## Ag3CuS2 (I41/a), (001) plane strained biaxially by -0.8%
HSE06 results
remark: doubtful
extinction coefficient at 589 nm: 0.137

## Ga2RhV5 (P-4m2)
r2SCAN results
remark: doubtful: two programs disagree under PBEsol
extinction coefficient at 589 nm: 3.953
extinction coefficient at 193 nm: 2.230

## AsGeS3 (C2/m)
rev-vdW-DF2 results
remark: doubtful
extinction coefficient at 589 nm: 0.889

## In3Ga5As7Sb (Pm)
LAK results
remark: doubtful
extinction coefficient at 589 nm: 0.521

## PTa (I41md), +3% biaxial strain in (100), no Poisson relaxation
PBEsol results
remark: doubtful: two programs disagree under PBEsol
extinction coefficient at 589 nm: 2.539

## IrV5 (Cmmm)
r2SCAN results
remark: doubtful: two programs disagree under PBEsol
extinction coefficient at 589 nm: 4.051
extinction coefficient at 193 nm: 2.549

## HfPtS3Se3Zr (Cm)
HSE06+D3(BJ) results
remark: doubtful
extinction coefficient at 589 nm: 0.907

## MoO12W3 (I4mm)
GW (G₀W₀@r2SCAN) results
remark: doubtful
extinction coefficient at 589 nm: 0.088

## Hg3ZnS2Se2 (Cmm2)
r2SCAN results
remark: doubtful: two programs disagree under PBEsol
extinction coefficient at 589 nm: 0.588

## Al2N2NbW3 (P3m1)
r2SCAN results
remark: doubtful: two programs disagree under PBEsol
extinction coefficient at 589 nm: 2.219

## LuN2Y (P-3m1)
PBEsol results
remark: doubtful
extinction coefficient at 589 nm: 1.070

## Ag2HgS2Se2Sn (Fmm2)
PBEsol results
remark: doubtful
extinction coefficient at 589 nm: 0.999

## Pb2SSn2Te3 (P4mm)
v2-sregTM results
remark: doubtful
extinction coefficient at 589 nm: 3.767

## As2CaZn2 (P4/nmm), cell parameters taken from CaCu2As2
r2SCAN results
remark: doubtful
extinction coefficient at 589 nm: 2.926

## MoRu5 (Cmmm)
r2SCAN results
remark: doubtful: two programs disagree under PBEsol
extinction coefficient at 589 nm: 5.375
extinction coefficient at 193 nm: 2.621

## Ga2HgRhSr (P4/mmm)
LDA results
remark: doubtful
extinction coefficient at 589 nm: 2.615